DFT results

When Cu3NbSe4 [I-42m] is calculated with PBEsol, the shear modulus (Hill average) is 11.64 GPa, the Young's modulus (Hill average) is 33.22 GPa, the elastic constant C11 is 88.02 GPa, the elastic constant C12 is 73.23 GPa and the elastic constant C13 is 68.08 GPa.